First-principles data

BiAuO<sub>2</sub> (space group P3m1, #156) was studied in GGA-PBE, where its hole effective mass (harmonic mean over directions) equals 1.050 m_e.

Within GGA-PBEsol, Ti<sub>2</sub>PbBaO<sub>6</sub> (space group Pmm2, #25) (biaxially strained by +1.6% in the (010) plane, cell otherwise fixed) (remark: doubtful) is found to have a hole effective mass (harmonic mean over directions) of 1.124 m_e.

Within LDA, AlInSc<sub>2</sub>N<sub>4</sub> (space group Pmmm, #47) (P = 10 GPa) is found to have a hole effective mass (harmonic mean over directions) of 0.430 m_e.

A free-standing 2D crystal of Sb<sub>2</sub>S<sub>3</sub> was studied in GGA-PBEsol, where its hole effective mass (harmonic mean over directions) equals 2.034 m_e.

Sr<sub>6</sub>SiGeO<sub>2</sub> (space group Pmma, #51) (under biaxial strain of +2.4% in the (001) plane) was studied in GGA-PBE (remark: doubtful: the gap is so narrow that the bands may be inverted), where its hole effective mass (harmonic mean over directions) equals 0.121 m_e.

Within GGA-PBEsol, spinel Mg<sub>2</sub>SiO<sub>4</sub> (under uniaxial strain of -2.4% in the [110] direction, other dimensions fixed) (remark: doubtful) is found to have a hole effective mass (harmonic mean over directions) of 1.941 m_e.

NbScO<sub>4</sub> (space group Cmmm, #65) was studied in GGA-PBEsol, where its hole effective mass (harmonic mean over directions) equals 2.208 m_e.

Pb<sub>3</sub>S<sub>2</sub>Se (space group P2/m, #10) was studied in r²SCAN (remark: doubtful), where its hole effective mass (harmonic mean over directions) equals 0.118 m_e.

Within GGA-PBEsol, OsSbS (space group P21/c) (+1.5% uniaxial strain along [100]) is found to have a hole effective mass (harmonic mean over directions) of 0.557 m_e, a strain energy of 3.104 meV/atom and a uniaxial stress (tension positive) of 3.631 GPa.

Within PW91, Ba2TiSnO6 (space group P4/mmm) (remark: doubtful) is found to have a hole effective mass (harmonic mean over directions) of 1.404 m_e.

SnZnO<sub>2</sub> (space group P4mm, #99) was studied in rev-vdW-DF2 (remark: doubtful), where its hole effective mass (harmonic mean over directions) equals 0.982 m_e.

Within GGA-PBE, Ba2ScTaO6 (space group P4/mmm) (remark: doubtful) is found to have a hole effective mass (harmonic mean over directions) of 1.624 m_e.